{"compound": "LiCoCl₃ (lithium cobalt chloride)", "space_group": "Cmc2₁", "system": "alternating spin-up and spin-down (001) planes", "method": "HSE06+D3(BJ)", "remark": "doubtful: it includes the strain energy of another functional's geometry", "total energy with respect to the ferromagnetically initialised solution [meV per Co atom]": 0.19}
{"compound": "yttrium disulfide", "space_group": "C2/m", "method": "r2SCAN", "transverse acoustic velocity v_T in polycrystalline form [km/s]": 2.990, "elastic-constant Debye temperature T_D [K]": 350.2}
{"compound": "Sc₄BAs₂", "space_group": "I4/mmm", "method": "r2SCAN", "mean atomic volume [Å3/atom]": 20}
{"compound": "Ba₆AlBiSb (barium aluminum bismuth antimonide)", "space_group": "P6̄", "method": "PBEsol", "formation energy per atom [eV atom⁻¹]": -0.6}
{"compound": "C₄O₆", "space_group": "P2₁/c", "method": "rVV10", "crystallographic density D_x [g/cm³]": 2.147, "mean distance to the closest neighbouring atom [Å]": 1.290, "a [Å]": 4.727, "unit cell dimension b [Å]": 5.834, "lattice parameter c [Å]": 9.074, "cell angle beta (conventional cell) [deg]": 117.1}
{"compound": "intermetallic NbRhPtPd", "space_group": "P4mm", "method": "PBEsol", "formation energy per atom [eV atom⁻¹]": -0.3}
{"compound": "La6BiSe8", "space_group": "Fm-3m", "method": "LDA", "formation energy per atom [eV atom⁻¹]": -1.7}
{"compound": "VCrB4", "space_group": "Pmma", "system": "on the lattice of VWB4", "method": "PBEsol", "D(E) averaged from about 0.4 eV below to about 0.4 eV above E_F [states/eV per atom]": 0.545, "degree of spin polarisation around E_F [%]": 22.19, "Voigt–Reuss–Hill shear modulus [GPa]": 175.2, "Hill-averaged Young's modulus [GPa]": 404.1, "largest local spin magnetic moment μ_spin [μB]": 1.385, "ν_H": 0.153}